Simulation summary

| compound | symmetry | theory | remark | magnetization M [Bohr magnetons per atom] |
|---|---|---|---|---|
| LiGa2AsTe2 | I-4m2, tetragonal | r2SCAN+rVV10 | - | 0.0 |
| LaPr4Ga | P-3m1, trigonal | GGA-PBEsol | 4f moments left out | 0.0 |
| GeS2 | I-42d | r²SCAN | - | 0.0 |
| Hf3TaBe4Ge4 | P-6m2 | r²SCAN | - | 0.0 |
| YSbTe4 | Pccm, orthorhombic | optB86b-vdW | - | 0.0 |
| hexagonal delafossite copper scandium oxide | - | r2SCAN+rVV10 | - | 0.0 |
| CaGeN2 | Pna21, orthorhombic | r²SCAN | - | 0.0 |
| CaScB4 | P6/mmm, hexagonal | r²SCAN | - | 0.0 |